## BeO [P63mc], wurtzite, (10-10)[-12-10] shear, all other stress components relaxed
r²SCAN results
distance between the Be-O neighbours that the load stretches most (at 0% shear strain): 1.645 Å
distance between the Be-O neighbours that the load stretches most (at 1.4% shear strain): 1.649 Å
distance between the Be-O neighbours that the load stretches most (at 3.5% shear strain): 1.656 Å
distance between the Be-O neighbours that the load stretches most (at 7% shear strain): 1.669 Å
distance between the Be-O neighbours that the load stretches most (at 10.5% shear strain): 1.682 Å
distance between the Be-O neighbours that the load stretches most (at 14% shear strain): 1.696 Å